Computed values

r²SCAN predicts that Hf$_3$TiZr$_4$ (Pmm2) has a size of the spin moment per titanium atom with spin-orbit interaction included of 0.41 μ_B and a total spin moment M$_{spin}$ with spin–orbit coupling (SOC) of 0.31 μB per formula unit.

r²SCAN+rVV10 predicts that Tl3GdBr6 (C2) has a size of the spin moment per gadolinium atom with spin-orbit interaction included of 6.95 μ_B and a total spin moment M$_{spin}$ with spin–orbit coupling (SOC) of 6.98 μB per formula unit.

r²SCAN gives LaPdRhSbSn (P4/nmm) a size of the spin moment per rhodium atom with spin-orbit interaction included of 0.41 μ_B and a total spin moment M$_{spin}$ with spin–orbit coupling (SOC) of 0.50 μB per formula unit.

r²SCAN predicts that Cr$_2$V$_6$W (P$\bar{1}$) has a size of the spin moment per chromium atom with spin-orbit interaction included of 1.65 μ_B.

r²SCAN predicts that KO$_5$PPu (C2/c) has a size of the spin moment per plutonium atom with spin-orbit interaction included of 3.30 μ_B and a total spin moment M$_{spin}$ with spin–orbit coupling (SOC) of 3.86 μB per formula unit.

r²SCAN predicts that Ni5Pt4 (I4/mmm) has a size of the spin moment per nickel atom with spin-orbit interaction included of 0.97 μ_B, a size of the spin moment per platinum atom with spin-orbit interaction included of 0.34 μ_B and a total spin moment M$_{spin}$ with spin–orbit coupling (SOC) of 5.85 μB per formula unit.

r²SCAN gives Ta4Co2N (Fd-3m) a size of the spin moment per cobalt atom with spin-orbit interaction included of 1.33 μ_B and a total spin moment M$_{spin}$ with spin–orbit coupling (SOC) of 2.98 μB per formula unit.

r²SCAN+rVV10 gives AgCsSe$_3$U (Cmcm) a size of the spin moment per uranium atom with spin-orbit interaction included of 1.89 μ_B and a total spin moment M$_{spin}$ with spin–orbit coupling (SOC) of 1.91 μB per formula unit.

r²SCAN+U gives NaUI6 (C2) a size of the spin moment per uranium atom with spin-orbit interaction included of 1.41 μ_B.

r²SCAN gives Cm6ZrO12 (R-3) a Cm spin moment magnitude (with SOC) of 5.92 μ_B and a total spin moment M$_{spin}$ with spin–orbit coupling (SOC) of 38.94 μB per formula unit.

r²SCAN gives AgRuTaO6 (P312) a size of the spin moment per silver atom with spin-orbit interaction included of 0.21 μ_B, a size of the spin moment per ruthenium atom with spin-orbit interaction included of 1.30 μ_B and a total spin moment M$_{spin}$ with spin–orbit coupling (SOC) of 2.00 μB per formula unit.

r²SCAN predicts that Fe$_{13}$Ir$_3$ (P4/mmm) has a size of the spin moment per iridium atom with spin-orbit interaction included of 0.74 μ_B and a total spin moment M$_{spin}$ with spin–orbit coupling (SOC) of 38.72 μB per formula unit.

r²SCAN predicts that SbScTi (P4/nmm) has a size of the spin moment per titanium atom with spin-orbit interaction included of 0.67 μ_B.

r²SCAN+U gives NaHf2VF11 (C2/m) a size of the spin moment per vanadium atom with spin-orbit interaction included of 2.28 μ_B.

r²SCAN predicts that K$_2$O$_6$PuSc (Fm$\bar{3}$m) has a size of the spin moment per plutonium atom with spin-orbit interaction included of 1.07 μ_B.

r²SCAN gives Fe$_8$GeHf$_3$ (R3m) a size of the spin moment per hafnium atom with spin-orbit interaction included of 0.54 μ_B, a size of the spin moment per iron atom with spin-orbit interaction included of 2.46 μ_B and a total spin moment M$_{spin}$ with spin–orbit coupling (SOC) of 15.97 μB per formula unit.